formula & symmetry & system & functional & remark & result \\
\hline
α-cristobalite SiO2(101) with 4.9 single silanols per nm² & - & W atom (in F4HO2W; bonded to 4 F and O, and to O of the surface) of the adsorbed product of the step O-WF5* + H2O2 → O-WF4(OOH)* + HF (earlier: WF6 binds at O-H and loses F as HF), coverage 0.61 per nm² & r2SCAN on r2SCAN+rVV10 geometries & the product may have lower forms & Bader charge of W (ground state) 3.25 e \\
CuAl$_{2}$ & I4/mcm & W on the Al site, θ-phase supercell with 96 lattice sites & r2SCAN meta-GGA & leaves out electrons at density maxima between the atoms & Bader charge of W -0.90 e \\
interstitial W in amorphous Ta$_{3}$N$_{5}$ & - & charge state +3, ground-state site in each structural model, averaged over models & r2SCAN meta-GGA & a learned potential made the glass; charge or spin leaves the guest in some cells; an electronic state is unsure & Bader charge of W 2.34 e; net spin moment 1 μB \\
W(110) with half a monolayer of O adsorbed at three-fold hollows in a (2×1) pattern & - & surface W atom (bonded to 2 O and 10 W, and to N of the adsorbate; 1.1 Å below the adsorbate-free surface's top heavy atom) beside the adsorbed product of the step N2H4 → NHNH2* + H* (N2H4 dissociates at a bond to H), adsorbed at an areal density of 0.88/nm² & r2SCAN on r2SCAN+rVV10 geometries & the product may have lower forms & Bader charge of W (ground state) 0.86 e; Bader charge of W (with the core hole, counting its charge) 0.31 e \\
2H-WS$_{2}$ & - & Mo-H pair (Mo$_{\mathrm{W}}$–H$_{\mathrm{i}}$), 2H structure, lattice parameters fixed at measured values, net charge +1 & r2SCAN meta-GGA & - & Bader charge of W (one atom 0.9 Å from the defect's centre) 1.44 e; Bader charge of S (mean over 4 atoms 2.2 Å from the defect's centre) -0.64 e; Bader charge of S (mean over 4 atoms 3.2 Å from the defect's centre) -0.64 e; Bader charge of W (one atom 3.3 Å from the defect's centre) 1.44 e; Bader charge of W (one atom 4.0 Å from the defect's centre) 1.44 e; Bader charge of S (mean over 3 atoms 4.5 Å from the defect's centre) -0.65 e \\
amorphous HfO$_{2}$ surface at a coverage of 6.7 F atoms per nm² & - & W atom (bonded to 6 F, and to O of the surface) of intact adsorbed WF6, adsorbed at an areal density of 0.84/nm² & r2SCAN on r2SCAN+rVV10 geometries & one small patch, and a learned potential made the glass; the surface is metastable, as it has a lower form; a bond of the surface opens; less sure, as electrons probably drifted into a level that the hole pulls down & Bader charge of W (with the core hole, counting its charge) 3.12 e; adsorbate's gain of Bader electrons with the core hole (which overstates the charge transfer) 0.55 \\
interstitial W in amorphous LaAlO$_{3}$ & - & charge state +2, ground-state site in each structural model, averaged over models & r2SCAN meta-GGA & a learned potential made the glass & Bader charge of W 1.38 e; net spin moment 2 μB \\